Calculated properties

PBEsol gives CuSn2 (I4/mcm) (remark: without LO-TO splitting) a highest Γ-point phonon frequency of 144 cm^-1. r2SCAN predicts that MgLa2 (Cmcm) (under biaxial strain of -0.5% in the (001) plane) (remark: without LO-TO splitting) has a highest Γ-point phonon frequency of 199 cm^-1. HISS gives Sc3Pd2Zn (P4/mmm) a V/N of 18.3 Å³/atom. PBEsol gives CsRbHOCl (P1) (under biaxial strain of +0.75% in the (001) plane) a lowest Γ-point phonon frequency excluding acoustic modes (imaginary reported as negative) of 33.27 cm^-1. PET-OMAD-S+D3(BJ) (machine-learned potential) predicts that Ba2STe (P4/mmm) has a lowest Γ-point phonon frequency excluding acoustic modes (imaginary reported as negative) of 40.23 cm^-1. HSE06 predicts that In4GaAs4P (Imm2) has a V/N of 26.7 Å³/atom. PBEsol gives Au2Ag (Immm) a mean density of states in a window of roughly ±0.2 eV centred on E_F of 0.273 states/eV per atom, a mean Fermi velocity ⟨v_F⟩ of 11.59 10⁵ m/s, an isotropic shear modulus μ (Hill approximation) of 32.15 GPa, an E_VRH of 90.26 GPa, a Poisson's ratio (Voigt–Reuss–Hill average) of 0.404 and a longitudinal acoustic velocity (polycrystalline average) of 3.473 km s⁻¹. PET-OMat-S (machine-learned potential) gives Ba2GeSe4 (P2_1/m) (remark: without LO-TO splitting) a highest Γ-point phonon frequency of 275 cm^-1.